{"compound": "Al2NP", "space_group": "R-3m", "method": "LDA", "density of states within about 0.2 eV of the Fermi level [states/eV per atom]": 0.200, "mean Fermi velocity [10⁵ m/s]": 8.487}